Calculations on Si3H8(ads) → SiH3SiH2(ads) + SiH3(ads) on Si-terminated WSi2(112) (tetragonal phase) precovered with 14.5×10¹⁴ Si atoms/cm² (1.24 nm² surface supercell) with optB88-vdW//rev-vdW-DF2 (remark: not checked against measurements; the surface itself rearranges; the layer rearranges into a lower form than its reference; an adsorbed state may be short-lived; the search may have missed a lower arrangement of the layer) yield a surface reaction energy ΔE, each adsorbate in its own cell of -1.66 eV.

With LC-ωPBE-D3(BJ)/SMD//B3LYP-D4, we obtain for H3O⁺-promoted acid hydrolysis of the Si–N bond at the SiF2-NH unit of the silicon nitride model ring SiF2NH(SiH2NH)3 in water (3 additional explicit H₂O, etchant at 1 mol L⁻¹, associative reaction path) (remark: this method missed its lab check; ωB97M-V's Si-N barriers are far below those from measured etch rates) a free energy of activation ΔG_act (25 °C, max. rise from reactants or any prior minimum) of 53.7 kJ mol⁻¹ and a lg(k/s⁻¹) per bond from Eyring theory at 25 °C and c(etchant) = 1 mol/L of 3.4.

Calculations on an isolated Mg adatom at the A-type step (square microfacet) of Pt(111) with transition-state theory on RPBE with PBEsol's prefactor (remark: the same calculation in r2SCAN+rVV10 missed its lab check on barriers) yield a step-down hop rate per path at 25 °C of 8.6e+06 s⁻¹, a step-down hop rate per path at 100 °C of 1.1e+08 s⁻¹, a step-down hop rate per path at 250 °C of 2.2e+09 s⁻¹ and a step-down hop rate per path at 400 °C of 1.1e+10 s⁻¹.

Calculations on the reaction F* + H* → HF(g) (recombinative desorption) at two bonded surface atoms (Ge-F and Ge-H) on otherwise H-covered Ge(110) (1.36 nm² cell) with HSE06-D3(BJ)//r2SCAN+rVV10 with a CCSD(T) cluster correction (remark: r2SCAN+rVV10 missed its lab check on barriers) yield a ΔE‡ of 2.31 eV and a reverse activation barrier measured from the adsorbed final state of 0.89 eV.

Calculations on an N atom (in C6H17N3Zr; bonded to 2 C and Zr; accepting an H bond from O) of the adsorbed product of the step O-Zr(NMe2)3* + O → O-Zr(NMe2)2(NMeCH2)* + OH (earlier: Zr(NMe2)4 binds at O-H and loses NMe2 as HNMe2) on (101) surface of α-cristobalite SiO2 with a single-silanol density of 4.9 nm⁻² (areal coverage of 0.61 per square nanometer) with PBEsol ΔSCF on r2SCAN+rVV10 geometries (remark: not checked against measurements; the product may have lower forms) yield a ΔBE(N 1s) relative to N bound to 2 C and Zr in Zr(NMe2)4(g) of 0.76 eV.

Calculations on the cleavage of the Si–N bond of the silicon nitride cluster model SiF3-NHSi(NH2)3 by HF in aqueous solution (3 additional explicit H₂O, etchant at 1 mol L⁻¹, associative reaction path) with LC-ωPBE-D3(BJ)/SMD//B3LYP-D4 (remark: this method missed its lab check; the change with temperature is unreliable; another path, with a much lower barrier, may be taken instead; ωB97M-V's Si-N barriers are far below those from measured etch rates) yield a lg(k/s⁻¹) per bond from Eyring theory at 80 °C and c(etchant) = 1 mol/L of 6.0.

Calculations on an O atom (of a hydroxyl; neighbours Ga at 1.89 Å (which has 4 O), Zn at 2.07 Å (4 O); H at 0.968 Å; 0.97 Å from the defect) at interstitial H (charge -1; as a hydroxyl; nearest metals Ga at 2.4 Å, Zn at 2.6 Å, Zn at 2.7 Å, Zn at 3.1 Å and Ga at 3.2 Å) in non-crystalline Ga-Zn oxide of metal composition Ga:Zn = 2:1 with r2SCAN meta-GGA (remark: not checked against measurements; a learned potential made the glass; metals trap two of the electrons; without the cell's charged background, about 0.2 eV higher per unit of positive charge; with the core hole its sign may differ) yield a ΔE_B(O 1s, initial state) with respect to the pristine-film O average of 0.72 eV and a defect-induced initial-state shift in the O 1s binding energy of the same atom of 1.16 eV.

With harmonic transition-state theory on optB88-vdW//rev-vdW-DF2, we obtain for the reaction CH3C(CH2)NCH2* → CH3C(CH2)NCH* + H* on Ni/Si-terminated NiSi(010) (axes b < a < c) (remark: the same calculation in rev-vdW-DF2 missed its lab check on barriers) a base-10 logarithm of the forward reaction rate constant in s⁻¹ at 200 °C of -2.0, a base-10 logarithm of the forward reaction rate constant in s⁻¹ at 300 °C of 0.6, a base-10 logarithm of the forward reaction rate constant in s⁻¹ at 400 °C of 2.5, a log10 of the reverse rate constant in s⁻¹ at 300 °C, per site at unit coverages of 5.0 and a log10 of the reactive sticking probability at 300 °C of 0.0.

Calculations on Mn replacing Zr (Mn_Zr) in baddeleyite (ZrO2) (charge -2, spin 5/2, about C1 symmetry, nucleus: O with 3 Zr at 2.11 to 2.20 Å and 1 Mn at 2.23 Å, 2.23 Å from the atom with the most spin, mean of 2 alike) with HSE06 hybrid DFT yield a net p-electron spin within the atom's projector augmented-wave sphere of 0.013 electrons.

With HISS, we obtain for an O vacancy near the interface of orthorhombic HfO2(100) on amorphous Al2O3 (1.3 Å from interface 1 in a-Al2O3, coordinated by 3 Al) (remark: one site in one model; a metastable level in HSE06; includes a wider rearrangement of the stack; not converged with the cell's size; a lower structure may be missing; the same calculation in HSE06 missed its lab check) a (+2/+1) charge transition level above the VBM of orthorhombic HfO2 of 5.24 eV.

Calculations on inward diffusion of O at the Al-terminated RuAl(100) surface (the most weakly bound atom of an adsorbed layer of 5.6 O atoms/nm² (4 per cell), with the others left on the surface, from its most stable site on the surface to that up to 2.15 Å deep) with r2SCAN+rVV10 on rescaled rev-vdW-DF2 geometries (remark: not checked against measurements; the saddle leads to a state with another adatom moved) yield an overall electronic energy barrier (w/o ZPVE) of 3.40 eV.

Calculations on the W–Sr complex (W_Hf–Sr_Hf) in ordered Hf0.5Zr0.5O2 (Pc, monoclinic) (polar orthorhombic phase, Hf and Zr in alternate (001) planes, charge -2, spin 1, about C1 symmetry, nucleus: Zr with 7 O at 2.04 to 2.25 Å, 3.43 Å from the atom with the most spin) with DD-PBE0 on HSE06 geometries (remark: not checked against measurements) yield a quadrupolar coupling constant of ⁹¹Zr of 18.7 MHz.

Calculations on the Si-N pair (Si on Ru's site and interstitial N) in Ru (P63/mmc) (96-site supercell, 3.39 Å apart, sharing 3 host neighbours, N beside 6 Ru) with r2SCAN meta-GGA yield an excess relaxation volume of the pair over the two separated defects combined of -0.2 Å^3, a max. displacement of a matrix atom of 0.14 Å, a Bader charge on Si of 0.36 e, a nearest Si–Ru separation of 2.59 Å, an off-center displacement of Si of 0.08 Å and a Bader charge on N of -1.09 e.

Calculations on the reactant complex of the gas-phase protolysis Rh(C2H4)2(acac) + PH3 → Rh(C2H4)2(PH2) + Hacac (singlet; Hacac: acetylacetone (enol), acac: acetylacetonate) with ωB97X-D3(BJ) yield an entropy relative to the separated reactants at 298 K and 1 bar of -149.4 J/(mol K) and a Hirshfeld fragment charge (first reactant) of -0.21 e.

Calculations on gaseous MnO(OH) (name: hydroxooxomanganese) with binary-encounter-Bethe (BEB) theory on G0W0 levels//ωB97X-D3(BJ) (remark: not checked against measurements; spin-contaminated) yield an electron-impact total ionization cross section (TICS) at 100 eV of 7.47 Å², an electron-impact total ionization cross section (TICS) at 200 eV of 6.59 Å², an electron-impact total ionization cross section (TICS) at 500 eV of 4.27 Å² and an electron-impact total ionization cross section (TICS) at 1000 eV of 2.71 Å².

Calculations on the Zr–Ti complex (Zr_Hf–Ti_Hf) in monoclinic HfO2 (charge +1, spin 1/2, about C1 symmetry, nucleus: O with 3 Hf at 2.03 to 2.19 Å, 2.76 Å from the atom with the most spin) with r2SCAN on HSE06 geometries (remark: the sign means little, as η is near 1) yield a ¹⁷O C_Q of -1.42 MHz.

With HISS, we obtain for vanadium replacing B in cubic BAs (F-43m, cubic) (spin magnetic moments of 2 and 3 μB in charge states 0 and -1, respectively, metastable in charge state -1) (remark: from an extrapolated curve; such barriers missed their lab check, and real ones can be far lower) a classical activation energy for electron capture at charge 0, from the CC diagram of 0.07 eV.

With B3LYP-D4/C-PCM, we obtain for the first transition state in the aqueous cleavage of the Si-N bond of Si(OH)2F-NHSiH3 (a cluster model of silicon nitride) by OH⁻ with N(CH3)4⁺ (3 further explicit waters, etchant at 1 mol/L, its parts already together, associative path; at this point: Si-O forms and 2 H transfers) a r(Si–N_leaving) of 1.721 Å, a magnitude of the imaginary wavenumber of 142 1/cm, a forming Si–O bond distance of 2.229 Å and an angle between the incoming and leaving groups at the reaction center of 81 degrees.

With r2SCAN meta-GGA, we obtain for O interstitial in an amorphous In-Ga mixed oxide (In:Ga = 1:1 by moles of metal) (at a site where it rests at charge 0 as a peroxide ion, with O bonded to Ga at 1.89 Å, In at 2.21 Å, and O bonded to In at 2.15 Å, Ga at 2.27 Å, In at 2.37 Å) (remark: a learned potential made the glass; not checked against measurements, and a related check on crystals missed; the RPA puts such levels lower in energy; one site in one model) a charge-state transition level (2−/0) under the CBM of 1.06 eV.

Calculations on Co migration by the interstitial mechanism in ZrSi2 (Cmcm) (axes c < a < b) with PBEsol on r2SCAN geometries (remark: not checked against measurements) yield a migration energy along [001] of 3.63 eV, an upper limit of the migration energy within the (010) plane of 3.73 eV, an upper bound on the migration barrier for three-dimensional diffusion of 4.99 eV and a dissolution energy of Co at the rate-limiting saddle point (reference: bulk cobalt) of 2.20 eV.

With binary-encounter-Bethe (BEB) theory on G0W0 levels//ωB97X-D3(BJ), we obtain for gaseous Mo(CO)2(NO) (name: dicarbonyl(nitrosyl)molybdenum) (remark: not checked against measurements) a maximum of the total ionization cross section σ_ion(E) for electron collisions of 16.0 Å² and a position of the maximum in the electron ionisation cross-section of 82 eV.

Calculations on an added Sn atom (bonded to 5 O at 1.95 to 2.18 Å; 0.1 Å into the amorphous Al2O3 from the interface) at Sn on Ga's site with added H (charge +2; 0.6 Å into the amorphous InGa3Zn2O8 from the interface) in a stack of amorphous Al2O3 on amorphous InGa3Zn2O8 with HSE06 hybrid DFT (remark: one small model of the interface; includes a wider rearrangement of the stack; an unsure alignment) yield a q_Sn (IAO, ground state) of 1.77 e.

With RPBE//r2SCAN+rVV10, we obtain for the reaction Hf(C2H5)4* → Hf(C2H5)4(g) at the added Hf atom (originally bonded to 6 F) on HfF4(100) with one added HfF4 unit (surface unit cell of 1.52 nm²) (remark: not checked against measurements) a ΔE_des of the etch product of -0.54 eV.

Calculations on gaseous CoCp(thf) (name: (cyclopentadienyl)(tetrahydrofuran)cobalt) with G0W0@ωB97X-D3(BJ)//ωB97X-D3(BJ) (remark: not checked against measurements) yield an ionization energy of occupied level 7, counted from the highest, degenerate levels grouped of 9.0 eV, an ionization energy of occupied level 8, counted from the highest, degenerate levels grouped of 9.1 eV, an ionization energy of occupied level 9, counted from the highest, degenerate levels grouped of 11.2 eV, an ionization energy of occupied level 10, counted from the highest, degenerate levels grouped of 11.2 eV, an ionization energy of occupied level 11, counted from the highest, degenerate levels grouped of 12.0 eV and an ionization energy of occupied level 12, counted from the highest, degenerate levels grouped of 12.5 eV.